diamond-cubic Ge, C-vacancy complex, at the measured lattice, charge -3, spin 1/2, about Cs symmetry, nucleus: Ge with 4 Ge at 2.45 Å, 6.43 Å from the atom with the most spin, mean of 3 alike by HSE (remark: the isotropic part lacks core polarization) => ⁷³Ge A-tensor principal component with the smallest absolute value -1.33 MHz, germanium-73 hyperfine tensor eigenvalue with the middle absolute value -1.34 MHz, ⁷³Ge principal hyperfine coupling constant (largest in magnitude) -3.02 MHz